Computed values

According to r²SCAN on r²SCAN+rVV10 geometries, a Br atom (bonded to 2 La of the surface; accepting 2 H bonds from O) of reacted HBr (split into Br (on La) and H (on O)) on hydroxylated hexagonal La₂O₃(0001) (10.0 OH/nm²) (coverage 0.83 per nm²) (remark: one of several forms of this termination; the surface is metastable, as it has a lower form; other products may be lower) has a Bader charge of Br (ground state) of -0.78 e. At the DFT (r2SCAN) level, the Br interstitial (Brᵢ) in Ni₂Si (dinickel silicide) in #62 (another low site, Br takes a site of Si and pushes that atom out, Br next to 10 Ni and 1 Si, one Si atom moved from its own site to a site of Ni, host Ni displaced off the lattice sites, 0.19 Å from the nearest ideal Si site) shows a Bader charge of Br of -0.37 e and a Bader volume of Br of 15.3 Å³. According to r²SCAN on r²SCAN+rVV10 geometries, a Br atom (bonded to 3 W of the surface; one of 2 alike) of reacted TiBr4 (split into Br2Ti (on W) and 2 × Br (on W)) on bare W(110) slab (coverage 0.88 per nm²) (remark: other products may be lower) has a Bader charge of Br (ground state) of -0.56 e, a Bader charge of Br (with the core hole, counting its charge) of -0.09 e and an adsorbate's gain of Bader electrons with the core hole (which overstates the charge transfer) of 0.61.